Computed values

1. gaseous FeI2(CO), name: carbonyldiiodoiron: binary-encounter-Bethe (BEB) theory on Hartree-Fock orbitals with an ωB97M-V threshold (remark: not checked against measurements; its ionization threshold is unsure; Hartree-Fock's electronic state may differ from DFT's) 70 eV total electron ionisation (EI) cross-section 15.6 Å², 100 eV total electron ionisation (EI) cross-section 14.7 Å², 200 eV total electron ionisation (EI) cross-section 11.3 Å², 500 eV total electron ionisation (EI) cross-section 6.61 Å², 1000 eV total electron ionisation (EI) cross-section 4.03 Å²
2. gaseous SnCl(NH2)3, name: triamidochlorotin: binary-encounter-Bethe (BEB) theory on Hartree-Fock orbitals with an ωB97M-V threshold (remark: not checked against measurements) 70 eV total electron ionisation (EI) cross-section 14.1 Å², 100 eV total electron ionisation (EI) cross-section 13.7 Å², 200 eV total electron ionisation (EI) cross-section 10.8 Å², 500 eV total electron ionisation (EI) cross-section 6.32 Å², 1000 eV total electron ionisation (EI) cross-section 3.82 Å²
3. gaseous LiH, name: lithium hydride: binary-encounter-Bethe (BEB) theory on Hartree-Fock orbitals with an ωB97M-V threshold (remark: not checked against measurements) 70 eV total electron ionisation (EI) cross-section 3.06 Å², 100 eV total electron ionisation (EI) cross-section 2.65 Å², 200 eV total electron ionisation (EI) cross-section 1.80 Å², 500 eV total electron ionisation (EI) cross-section 0.955 Å², 1000 eV total electron ionisation (EI) cross-section 0.557 Å²
4. gaseous RuF(OH), name: fluoro(hydroxo)ruthenium: binary-encounter-Bethe (BEB) theory on Hartree-Fock orbitals with an ωB97M-V threshold (remark: not checked against measurements; Hartree-Fock's electronic state may differ from DFT's) 70 eV total electron ionisation (EI) cross-section 7.03 Å², 100 eV total electron ionisation (EI) cross-section 7.29 Å², 200 eV total electron ionisation (EI) cross-section 6.42 Å², 500 eV total electron ionisation (EI) cross-section 4.11 Å², 1000 eV total electron ionisation (EI) cross-section 2.58 Å²
5. gaseous AsHBr, name: bromohydridoarsenic: binary-encounter-Bethe (BEB) theory on Hartree-Fock orbitals with an ωB97M-V threshold (remark: not checked against measurements) 70 eV total electron ionisation (EI) cross-section 8.39 Å², 100 eV total electron ionisation (EI) cross-section 7.73 Å², 200 eV total electron ionisation (EI) cross-section 5.67 Å², 500 eV total electron ionisation (EI) cross-section 3.12 Å², 1000 eV total electron ionisation (EI) cross-section 1.84 Å²
6. gaseous [GaI3]2, name: gallium triiodide dimer: binary-encounter-Bethe (BEB) theory on Hartree-Fock orbitals with an ωB97M-V threshold (remark: not checked against measurements) 70 eV total electron ionisation (EI) cross-section 33.7 Å², 100 eV total electron ionisation (EI) cross-section 31.1 Å², 200 eV total electron ionisation (EI) cross-section 23.0 Å², 500 eV total electron ionisation (EI) cross-section 13.1 Å², 1000 eV total electron ionisation (EI) cross-section 7.90 Å²
7. gaseous InCl2(OPh), name: dichloro(phenoxo)indium: binary-encounter-Bethe (BEB) theory on Hartree-Fock orbitals with an ωB97M-V threshold (remark: not checked against measurements) 70 eV total electron ionisation (EI) cross-section 22.5 Å², 100 eV total electron ionisation (EI) cross-section 22.1 Å², 200 eV total electron ionisation (EI) cross-section 17.9 Å², 500 eV total electron ionisation (EI) cross-section 10.7 Å², 1000 eV total electron ionisation (EI) cross-section 6.58 Å²
8. gaseous MoFCl2, name: dichlorofluoromolybdenum: binary-encounter-Bethe (BEB) theory on Hartree-Fock orbitals with an ωB97M-V threshold (remark: not checked against measurements; Hartree-Fock's electronic state may differ from DFT's) 70 eV total electron ionisation (EI) cross-section 10.7 Å², 100 eV total electron ionisation (EI) cross-section 10.6 Å², 200 eV total electron ionisation (EI) cross-section 8.70 Å², 500 eV total electron ionisation (EI) cross-section 5.25 Å², 1000 eV total electron ionisation (EI) cross-section 3.22 Å²
9. gaseous AsH(OH), name: hydrido(hydroxo)arsenic: binary-encounter-Bethe (BEB) theory on Hartree-Fock orbitals with an ωB97M-V threshold (remark: not checked against measurements) 70 eV total electron ionisation (EI) cross-section 5.94 Å², 100 eV total electron ionisation (EI) cross-section 5.71 Å², 200 eV total electron ionisation (EI) cross-section 4.47 Å², 500 eV total electron ionisation (EI) cross-section 2.61 Å², 1000 eV total electron ionisation (EI) cross-section 1.57 Å²
10. gaseous ZnCl(hmds), name: (bis(trimethylsilyl)amido)chlorozinc: binary-encounter-Bethe (BEB) theory on Hartree-Fock orbitals with an ωB97M-V threshold (remark: not checked against measurements) 70 eV total electron ionisation (EI) cross-section 30.2 Å², 100 eV total electron ionisation (EI) cross-section 29.4 Å², 200 eV total electron ionisation (EI) cross-section 23.4 Å², 500 eV total electron ionisation (EI) cross-section 13.8 Å², 1000 eV total electron ionisation (EI) cross-section 8.46 Å²
11. gaseous SiHFI, name: fluoroiodosilyl radical: binary-encounter-Bethe (BEB) theory on Hartree-Fock orbitals with an ωB97M-V threshold (remark: not checked against measurements) 70 eV total electron ionisation (EI) cross-section 9.09 Å², 100 eV total electron ionisation (EI) cross-section 8.57 Å², 200 eV total electron ionisation (EI) cross-section 6.55 Å², 500 eV total electron ionisation (EI) cross-section 3.76 Å², 1000 eV total electron ionisation (EI) cross-section 2.26 Å²
12. gaseous HfCl3(NHMe), name: trichloro(methylamido)hafnium: binary-encounter-Bethe (BEB) theory on Hartree-Fock orbitals with an ωB97M-V threshold (remark: not checked against measurements; Hartree-Fock's electronic state may differ from DFT's) 70 eV total electron ionisation (EI) cross-section 17.4 Å², 100 eV total electron ionisation (EI) cross-section 16.9 Å², 200 eV total electron ionisation (EI) cross-section 13.4 Å², 500 eV total electron ionisation (EI) cross-section 7.80 Å², 1000 eV total electron ionisation (EI) cross-section 4.72 Å²
13. gaseous SiCl2(OH), name: dichloro(hydroxo)silicon: binary-encounter-Bethe (BEB) theory on Hartree-Fock orbitals with an ωB97M-V threshold (remark: not checked against measurements) 70 eV total electron ionisation (EI) cross-section 10.3 Å², 100 eV total electron ionisation (EI) cross-section 10.0 Å², 200 eV total electron ionisation (EI) cross-section 7.94 Å², 500 eV total electron ionisation (EI) cross-section 4.63 Å², 1000 eV total electron ionisation (EI) cross-section 2.80 Å²
14. gaseous AlOI, name: iodooxoaluminium: binary-encounter-Bethe (BEB) theory on Hartree-Fock orbitals with an ωB97M-V threshold (remark: not checked against measurements) 70 eV total electron ionisation (EI) cross-section 9.35 Å², 100 eV total electron ionisation (EI) cross-section 8.83 Å², 200 eV total electron ionisation (EI) cross-section 6.75 Å², 500 eV total electron ionisation (EI) cross-section 3.85 Å², 1000 eV total electron ionisation (EI) cross-section 2.30 Å²
15. gaseous AlMe2(SiMe3), name: dimethyl(trimethylsilyl)aluminium: binary-encounter-Bethe (BEB) theory on Hartree-Fock orbitals with an ωB97M-V threshold (remark: not checked against measurements) 70 eV total electron ionisation (EI) cross-section 21.6 Å², 100 eV total electron ionisation (EI) cross-section 20.6 Å², 200 eV total electron ionisation (EI) cross-section 15.7 Å², 500 eV total electron ionisation (EI) cross-section 8.98 Å², 1000 eV total electron ionisation (EI) cross-section 5.38 Å²
16. gaseous FeH(CO)4, name: tetracarbonylhydridoiron: binary-encounter-Bethe (BEB) theory on Hartree-Fock orbitals with an ωB97M-V threshold (remark: not checked against measurements; its ionization threshold is unsure; Hartree-Fock's electronic state may differ from DFT's) 70 eV total electron ionisation (EI) cross-section 12.3 Å², 100 eV total electron ionisation (EI) cross-section 13.0 Å², 200 eV total electron ionisation (EI) cross-section 11.7 Å², 500 eV total electron ionisation (EI) cross-section 7.61 Å², 1000 eV total electron ionisation (EI) cross-section 4.82 Å²
17. gaseous Sb(vinyl)Cl2, name: dichloro(vinyl)antimony: binary-encounter-Bethe (BEB) theory on Hartree-Fock orbitals with an ωB97M-V threshold (remark: not checked against measurements) 70 eV total electron ionisation (EI) cross-section 14.9 Å², 100 eV total electron ionisation (EI) cross-section 14.2 Å², 200 eV total electron ionisation (EI) cross-section 10.9 Å², 500 eV total electron ionisation (EI) cross-section 6.19 Å², 1000 eV total electron ionisation (EI) cross-section 3.70 Å²
18. gaseous GaCpMe2, name: (cyclopentadienyl)dimethylgallium: binary-encounter-Bethe (BEB) theory on Hartree-Fock orbitals with an ωB97M-V threshold (remark: not checked against measurements) 70 eV total electron ionisation (EI) cross-section 20.0 Å², 100 eV total electron ionisation (EI) cross-section 19.4 Å², 200 eV total electron ionisation (EI) cross-section 15.4 Å², 500 eV total electron ionisation (EI) cross-section 9.19 Å², 1000 eV total electron ionisation (EI) cross-section 5.65 Å²
19. gaseous Ir(SiH3)(CO)2, name: dicarbonyl(silyl)iridium: binary-encounter-Bethe (BEB) theory on Hartree-Fock orbitals with an ωB97M-V threshold (remark: not checked against measurements; Hartree-Fock's electronic state may differ from DFT's) 70 eV total electron ionisation (EI) cross-section 15.4 Å², 100 eV total electron ionisation (EI) cross-section 15.1 Å², 200 eV total electron ionisation (EI) cross-section 12.3 Å², 500 eV total electron ionisation (EI) cross-section 7.36 Å², 1000 eV total electron ionisation (EI) cross-section 4.50 Å²
20. gaseous CuCl(thf), name: chloro(tetrahydrofuran)copper: binary-encounter-Bethe (BEB) theory on Hartree-Fock orbitals with an ωB97M-V threshold (remark: not checked against measurements; its ionization threshold is unsure; Hartree-Fock's electronic state may differ from DFT's) 70 eV total electron ionisation (EI) cross-section 16.6 Å², 100 eV total electron ionisation (EI) cross-section 16.7 Å², 200 eV total electron ionisation (EI) cross-section 14.2 Å², 500 eV total electron ionisation (EI) cross-section 9.00 Å², 1000 eV total electron ionisation (EI) cross-section 5.66 Å²
21. gaseous MoCl4(OiPr), name: tetrachloro(isopropoxo)molybdenum: binary-encounter-Bethe (BEB) theory on Hartree-Fock orbitals with an ωB97M-V threshold (remark: not checked against measurements; its ionization threshold is unsure; Hartree-Fock's electronic state may differ from DFT's) 70 eV total electron ionisation (EI) cross-section 24.3 Å², 100 eV total electron ionisation (EI) cross-section 23.8 Å², 200 eV total electron ionisation (EI) cross-section 19.0 Å², 500 eV total electron ionisation (EI) cross-section 11.2 Å², 1000 eV total electron ionisation (EI) cross-section 6.80 Å²
22. gaseous MoPhCl5, name: pentachloro(phenyl)molybdenum: binary-encounter-Bethe (BEB) theory on Hartree-Fock orbitals with an ωB97M-V threshold (remark: not checked against measurements; Hartree-Fock's electronic state may differ from DFT's) 70 eV total electron ionisation (EI) cross-section 30.6 Å², 100 eV total electron ionisation (EI) cross-section 29.8 Å², 200 eV total electron ionisation (EI) cross-section 23.5 Å², 500 eV total electron ionisation (EI) cross-section 13.7 Å², 1000 eV total electron ionisation (EI) cross-section 8.29 Å²
23. gaseous InCl2(NEt2), name: dichloro(diethylamido)indium: binary-encounter-Bethe (BEB) theory on Hartree-Fock orbitals with an ωB97M-V threshold (remark: not checked against measurements) 70 eV total electron ionisation (EI) cross-section 22.1 Å², 100 eV total electron ionisation (EI) cross-section 21.6 Å², 200 eV total electron ionisation (EI) cross-section 17.3 Å², 500 eV total electron ionisation (EI) cross-section 10.3 Å², 1000 eV total electron ionisation (EI) cross-section 6.30 Å²
24. gaseous BHF, name: fluorohydridoboron: binary-encounter-Bethe (BEB) theory on Hartree-Fock orbitals with an ωB97M-V threshold (remark: not checked against measurements) 70 eV total electron ionisation (EI) cross-section 3.12 Å², 100 eV total electron ionisation (EI) cross-section 3.15 Å², 200 eV total electron ionisation (EI) cross-section 2.66 Å², 500 eV total electron ionisation (EI) cross-section 1.66 Å², 1000 eV total electron ionisation (EI) cross-section 1.04 Å²